With r²SCAN, we obtain for double perovskite Sr2AlTaO6 [Fm-3m] (temperature: 300) a lattice contribution to the c-axis thermal conductivity at 300 K from Boltzmann transport theory at the r2SCAN level of 9.07 W/(m·K).
With r²SCAN, we obtain for Li3Ag5Si4P8 [P2] (temperature: 300) a lattice contribution to the c-axis thermal conductivity at 300 K from Boltzmann transport theory at the r2SCAN level of 0.94 W/(m·K).
Calculations on tetragonal ScSbO4 [#109] (temperature: 300) with r²SCAN yield a lattice contribution to the c-axis thermal conductivity at 300 K from Boltzmann transport theory at the r2SCAN level of 22.09 W/(m·K).
With r²SCAN, we obtain for tetragonal Ge9Si [#82] (temperature: 300) a lattice contribution to the c-axis thermal conductivity at 300 K from Boltzmann transport theory at the r2SCAN level of 40.79 W/(m·K).
With r²SCAN, we obtain for cubic Tl2AlHf(AsO4)3 [#198] (temperature: 300) a lattice contribution to the c-axis thermal conductivity at 300 K from Boltzmann transport theory at the r2SCAN level of 0.97 W/(m·K).
With r²SCAN+rVV10, we obtain for orthorhombic Mg2BeTeSe2 [#44] (temperature: 300) a lattice contribution to the c-axis thermal conductivity at 300 K from Boltzmann transport theory at the r2SCAN level of 15.12 W/(m·K).
With r²SCAN, we obtain for tetragonal MgCd2Sb2 [#137] (temperature: 300) a lattice contribution to the c-axis thermal conductivity at 300 K from Boltzmann transport theory at the r2SCAN level of 0.61 W/(m·K).
Calculations on delafossite YCuO2 [#166] (temperature: 300) with r²SCAN yield a lattice contribution to the c-axis thermal conductivity at 300 K from Boltzmann transport theory at the r2SCAN level of 23.56 W/(m·K).